Calculated properties

According to PET-MAD-S 1.6 (machine-learned potential), CuInO2 (P63/mmc) (on the lattice of CuScO2) has a shear modulus (Hill average) of 24.28 GPa, a Young's modulus (Hill average) of 69.80 GPa, an elastic constant C11 of 225.6 GPa, an elastic constant C12 of 118.4 GPa, an elastic constant C13 of 169.3 GPa and an elastic constant C33 of 428.1 GPa.

At the DFT (PBEsol) level, CeB<sub>6</sub> (Pm-3m, no. 221) shows a net magnetic moment of 0.11 μB/atom.

According to DFT (PBE), CaMgF<sub>4</sub> (Cmc2<sub>1</sub>, no. 36) (at 4 GPa) has a lattice constant a of 3.819 Å, a lattice constant b of 14.35 Å, a lattice constant c of 5.363 Å, a density of 3.172 g/cm³, a mean distance to the nearest neighbour of 2.011 Å and a shortest distance from Mg to its first shell of neighbours of 1.921 Å.

At the HSE06@PBE level, In<sub>2</sub>GaAlO<sub>6</sub> (R3, no. 146) shows a calculated band gap of 3.68 eV.

According to DFT (LDA), BeMnSeS (Pmm2, no. 25) (remark: not the ground state) has a formation energy of -0.46 eV/atom.

At the DFT (r2SCAN) level, NbW<sub>2</sub>MoSi<sub>8</sub> (P2/m, no. 10) shows a mean distance from the Nb site to its 10 nearest neighbours of 2.637 Å.

At the DFT (PBE) level, In<sub>2</sub>GaAl<sub>3</sub>N<sub>6</sub> (P3m1, no. 156) (remark: doubtful) shows a static dielectric constant of 10.9.

According to SevenNet-l3i5 (machine-learned potential), Hf<sub>3</sub>NbFe<sub>8</sub> (P3m1, no. 156) (-1.6% uniaxial strain along [0001]) has an energy relative to the unstrained cell of 2.108 meV/atom and a uniaxial stress, positive in tension of -3.020 GPa.

According to HSE06@PBE, an ultrathin sheet of SnBiSbSe<sub>4</sub> (remark: doubtful) has an electron affinity of 4.88 eV.

According to MACE-MPA-0 (machine-learned potential), HfTiO<sub>4</sub> (P2<sub>1</sub>, no. 4) has a volume of 10.4 Å³/atom.

According to DFT (PBEsol), TaTi3Si3Ge (Pmm2) (-1.2% biaxial strain in the (001) plane) has a density of states within about 0.2 eV of the Fermi level of 0.581 states/eV per atom, an energy relative to the unstrained cell of 2.178 meV/atom and a mean in-plane stress, positive in tension of -1.941 GPa.

According to PBEsol+D3(BJ), 3C-GeC has a calculated smallest direct gap of 3.519 eV.